wurtzite-type AlN with lithium substituted on 12.5% and hafnium on 25% of the cation sites, no applied stress, one SQS realization with cell contents Al30Hf12Li6N48 by HSE06 → longitudinal acoustic velocity along c (open circuit) 6.46 km s⁻¹
Sc-substituted wurtzite AlN (33.3% cation-site substitution), (0001) film, +2% epitaxial strain, one Al32Sc16N48 SQS supercell by r2SCAN (remark: not checked against measurements) → longitudinal acoustic velocity along c (open circuit) 8.53 km s⁻¹
wurtzite-phase AlN in which 4.17% of the anions are replaced by carbon and 4.17% by oxygen, relaxed lattice, Al48C2N44O2 simulation cell by r2SCAN+rVV10 → longitudinal acoustic velocity along c (open circuit) 11.00 km s⁻¹
wurtzite-type GaN with calcium substituted on 8.33% and hafnium on 8.33% of the cation sites, (0001) film, 0% epitaxial strain, one Ga40Ca4Hf4N48 SQS supercell by r2SCAN (remark: not checked against measurements) → longitudinal acoustic velocity along c (open circuit) 7.05 km s⁻¹
wurtzite Al0.67Sc0.33N with Gd on 8.33% of the cation sites, stress-free, one quasi-random Al28Sc16Gd4N48 cell by LDA → longitudinal acoustic velocity along c (open circuit) 7.74 km s⁻¹
B-substituted wurtzite AlN (4.17% cation-site substitution), (0001) film, 0% epitaxial strain, one Al46B2N48 SQS supercell by LDA (remark: not checked against measurements) → longitudinal acoustic velocity along c (open circuit) 11.07 km s⁻¹
wurtzite-type AlN with boron substituted on 8.33% and lutetium on 8.33% of the cation sites, no applied stress, one SQS realization with cell contents Al40B4Lu4N48 by LDA → longitudinal acoustic velocity along c (open circuit) 9.28 km s⁻¹
La-substituted wurtzite Al0.75Sc0.25N (8.33% cation-site substitution), (0001) film, -3% epitaxial strain, one Al32Sc12La4N48 SQS supercell by r2SCAN (remark: not checked against measurements) → longitudinal acoustic velocity along c (open circuit) 8.69 km s⁻¹
wurtzite Al0.67Sc0.33N with compensating vacancies on 2.08% of the cation sites and compensating vacancies on 2.08% of the N sites, stress-free, one quasi-random Al31Sc16N47 cell by PBEsol → longitudinal acoustic velocity along c (open circuit) 8.07 km s⁻¹
wurtzite ZnO with Be on 8.33% of the cation sites, (0001) film at +1% biaxial strain, one quasi-random Zn44Be4O48 cell by r2SCAN (remark: not checked against measurements) → longitudinal acoustic velocity along c (open circuit) 6.49 km s⁻¹
wurtzite-type GaN with calcium substituted on 33.3% and tantalum on 16.7% of the cation sites, no applied stress, one SQS realization with cell contents Ga24Ca16Ta8N48 by HSE06 (remark: not checked against measurements) → longitudinal acoustic velocity along c (open circuit) 3.92 km s⁻¹
Er-substituted wurtzite AlN (50% cation-site substitution), no applied stress, one SQS realization with cell contents Al24Er24N48 by PBEsol → longitudinal acoustic velocity along c (open circuit) 5.59 km s⁻¹
wurtzite-type GaN with magnesium substituted on 8.33% and titanium on 8.33% of the cation sites, no applied stress, one SQS realization with cell contents Ga40Mg4Ti4N48 by HSE06 (remark: not checked against measurements) → longitudinal acoustic velocity along c (open circuit) 7.89 km s⁻¹
wurtzite GaN doped with 33.3% Sc on the cation sites, with the dopants aligned in continuous columns along the c axis, relaxed lattice, Ga32Sc16N48 simulation cell by LDA (remark: not checked against measurements) → longitudinal acoustic velocity along c (open circuit) 7.24 km s⁻¹
w-ZnO with 2.08% Si and 2.08% compensating vacancies on the cation sublattice, no applied stress, one SQS realization with cell contents Zn46SiO48 by HSE06 (remark: not checked against measurements) → longitudinal acoustic velocity along c (open circuit) 6.33 km s⁻¹